Calculated properties

[HSE06+D3] MoBr3 (R-3c): enthalpy of formation = -0.67 eV atom⁻¹; vs expt.: MoBr3 (phase not stated): formation enthalpy -284 kJ/mol, or -0.736 eV/atom (298 K)
[DFT (PBEsol)] tetragonal Fe4Ni2Sb7Sc2V5 (I-4m2, tetragonal) (remark: the magnetic order is undecided): magnetization M = 0.05 μ_B/atom
[r2SCAN meta-GGA] monoclinic Ag4CdFe2O8Sn (C2/m, monoclinic): maximum magnetic moment on an individual atom = 3.92 Bohr magnetons, μ_0M = 0.00 T, energy change from FM to the most stable non-FM ordering = -48 meV per magnetic atom
[r2SCAN meta-GGA] monoclinic Ba2CaMnSe4 (P2_1/m, monoclinic): magnetization M = 0.00 μ_B/atom
[r2SCAN meta-GGA] orthorhombic Si6Zr (Cmcm, orthorhombic): enthalpy of formation = -0.25 eV atom⁻¹
[r2SCAN meta-GGA] Ba3Sc2GeV2AsO5 (I4mm): shear elastic modulus = 48 GPa, Young's modulus E = 122 GPa
[r2SCAN meta-GGA] hexagonal ErZn2 (P6/mmm, hexagonal) (remark: 4f moments left out): magnetization M = 0.00 μ_B/atom
[r2SCAN meta-GGA] NaTcO(AsO4) (C2/c): magnetization M = 0.00 μ_B/atom
[r2SCAN+rVV10] tetragonal MgOSn (I4/mmm, tetragonal): enthalpy of formation = -1.75 eV atom⁻¹
[r2SCAN meta-GGA] monoclinic CrIrSi2 (P2_1, monoclinic): calculated density = 9.78 g/cc, E_hull (compound itself excluded from the hull) = 135 meV per atom, cohesive energy of the solid = 5.39 eV atom⁻¹, DOS at E_F = 0.25 per eV per atom
[r2SCAN+rVV10] monoclinic HfPd2Se6Ta (C2/m, monoclinic): calculated density = 7.61 g/cc, E_hull (compound itself excluded from the hull) = 69 meV per atom, cohesive energy of the solid = 4.87 eV atom⁻¹, DOS at E_F = 0.22 per eV per atom
[HSE06 hybrid DFT] cubic Cs2F6LiY (Fm-3m, cubic): computed smallest direct gap = 9.65 eV
[r2SCAN meta-GGA] monoclinic Be2N6Si3Zn (C2, monoclinic): clamped-ion permittivity ε_∞ computed with the r2SCAN functional = 4.49
[HSE06 hybrid DFT] hexagonal nickelous carbonate (P6_322, hexagonal): enthalpy of formation = -1.44 eV atom⁻¹; vs expt.: NiCO3 (R-3c): formation enthalpy -694.5 kJ/mol (298.15 K)
[r2SCAN meta-GGA] cubic As6Ga8PbTe (F-43m, cubic): enthalpy of formation = -0.29 eV atom⁻¹
[r2SCAN+rVV10] triclinic As2GeSe5 (P1, triclinic): magnetization M = 0.00 μ_B/atom